Computed values

LaSi3Zn4 (P4/mmm); PET-OMat-S (machine-learned potential); c44: 55.66 GPa; isotropic Poisson ratio (VRH): 0.293; speed of sound (longitudinal, polycrystalline): 4.828 km s⁻¹; S-wave velocity of the polycrystalline material: 2.614 km s⁻¹; elastic Debye temperature θ_D: 329.6 K
Ni2In-type magnesium silicide; PBEsol+D3; near-Fermi-level density of states (DOS, window half-width ≈ 0.2 eV): 0.373 states/eV per atom
CdSnTe4Zn2 (C2/m), +2% biaxial strain in the (010) plane; DFT-PBEsol; frequency of the lowest Γ-point optical mode (negative values denote imaginary frequencies): 12.30 cm⁻¹
Ca2MgPd2 (Immm), +1.6% biaxial strain in the (001) plane; PET-OMAD-S (machine-learned potential) (remark: without LO-TO splitting); top zone-centre optical mode: 267 cm⁻¹
carbon diselenide (C2221); r2SCAN-L; atomic volume: 21.1 Å³ per atom
BiGaO3 (Pcca), +2.4% uniaxial strain along [001]; DFT-r2SCAN; atomic volume: 14.1 Å³ per atom
O5SSrZn (C2/c); EV93; hole eff. mass (directional harmonic avg.): 2.139 m0
Sc6Bi2SbS3 (C2/m), +0.8% uniaxial strain along [010]; HISS; computed band gap E_g: 0.00 eV